DFT results

r2SCAN gives Hf on Si's site next to a vacancy of N in β-Si3N4 (P63/m) (on the N site with 3 Si neighbours at a mean 1.73 Å, net spin 0 μB at charge +1 and 1 μB at charge 0) (remark: such barriers missed their lab check, and real ones can be far lower) a Marcus-theory energy barrier to electron capture, initial charge +1 of 2.22 eV, a classical thermal barrier for hole capture from the 1D configuration-coordinate model, starting charge state 0 of 0.23 eV and a non-radiative hole-capture barrier by Marcus theory, starting from charge state 0 of 0.17 eV.
HISS predicts that a carbon-for-silicon substitution paired with a germanium-for-silicon substitution (CSi–GeSi) in low quartz (SiO2) (total spin moment of 1 μB in the +1 charge state and 0 μB in the 0 charge state) (remark: other motions may carry the capture; one vibration describes it poorly; the carrier changes its orbital on the way; from an extrapolated curve; such barriers missed their lab check, and real ones can be far lower) has a Marcus-theory energy barrier to electron capture, initial charge +1 of 1.85 eV.
HSE06 predicts that a fluorine-for-oxygen substitution paired with a gallium vacancy defect (FO–VGa) in monoclinic Ga2O3 (4 O around the Ga site (mean 1.84 Å) and 3 Ga around the O site (mean 1.91 Å), M = 3 μ_B for charge +1, 2 μ_B for charge 0, charge 0 in its metastable form) (remark: the spin is unsure; such barriers missed their lab check, and real ones can be far lower) has a Marcus-theory energy barrier to electron capture, initial charge +1 of 0.67 eV.
DD-r²SCAN gives the zirconium self-interstitial (Zr(i)) in m-ZrO2 (total spin moment of 0 μB in the +4 charge state and 1 μB in the +3 charge state) (remark: an unsure charge correction; such barriers missed their lab check, and real ones can be far lower) a Marcus-theory energy barrier to electron capture, initial charge +4 of 0.98 eV.
DD-r²SCAN predicts that substitutional lithium (LiC) in C (Fd-3m, No. 227) (total spin moment of 2 μB in the +1 charge state and 3 μB in the 0 charge state) (remark: the spin is unsure; such barriers missed their lab check, and real ones can be far lower) has a non-radiative hole-capture barrier by Marcus theory, starting from charge state 0 of 0.77 eV.
r2SCAN gives N on O's site next to Ta on Hf's site in monoclinic HfO2 (P21/c) (on the O site with 4 Hf neighbours at a mean 2.20 Å, net spin 1 μB at charge -1 and 2 μB at charge -2) (remark: the pair isn't bound at some charges; one charge would lose its carrier to a band; from an extrapolated curve; such barriers missed their lab check, and real ones can be far lower) a Marcus-theory energy barrier to electron capture, initial charge -1 of 0.20 eV.
DD-r²SCAN predicts that a manganese-for-titanium substitution (MnTi) in rutile TiO2 (total spin moment of 3 μB in the 0 charge state and 4 μB in the -1 charge state) (remark: depends on the cell's size; such barriers missed their lab check, and real ones can be far lower) has a Marcus-theory energy barrier to electron capture, initial charge 0 of 0.11 eV.
r2SCAN gives Co on In's site in bixbyite In2O3 (Ia-3) (on the In site with 6 O neighbours at a mean 2.18 Å, net spin 4 μB at charge 0 and 3 μB at charge -1) (remark: the spin is unsure; a lower electronic state was found; the carrier changes its orbital on the way; a real capture probably passes through an excited state; one charge would lose its carrier to a band; from an extrapolated curve; such barriers missed their lab check, and real ones can be far lower) a Marcus-theory energy barrier to electron capture, initial charge 0 of 0.19 eV.
DD-r²SCAN gives a vanadium-for-silicon substitution paired with a carbon vacancy defect in 4H-SiC (hh configuration (C at an h site, Si at an h site), magnetic moment 2 μB in charge state +1 and 1 μB in charge state 0) (remark: the spin is unsure; the carrier changes its orbital on the way; such barriers missed their lab check, and real ones can be far lower) a Marcus-theory energy barrier to electron capture, initial charge +1 of 0.96 eV, a classical thermal barrier for hole capture from the 1D configuration-coordinate model, starting charge state 0 of 0.70 eV and a non-radiative hole-capture barrier by Marcus theory, starting from charge state 0 of 0.63 eV.
DD-r²SCAN gives S on N's site next to a vacancy of Ga in wurtzite GaN (P63mc) (net spin 2 μB at charge 0 and 1 μB at charge -1) (remark: such barriers missed their lab check, and real ones can be far lower) a Marcus-theory energy barrier to electron capture, initial charge 0 of 0.59 eV and a non-radiative hole-capture barrier by Marcus theory, starting from charge state -1 of 0.54 eV.
r2SCAN gives a carbon-for-aluminum substitution (CAl) in wurtzite AlN (P6_3mc, No. 186) (total magnetic moment 0 μB for q = -1 and 1 μB for q = -2, metastable configuration at q = -1) (remark: it has rearranged away from the named sites; one charge is never the lowest (negative U); one vibration describes it poorly; from an extrapolated curve; such barriers missed their lab check, and real ones can be far lower) a Marcus-theory energy barrier to electron capture, initial charge -1 of 0.26 eV.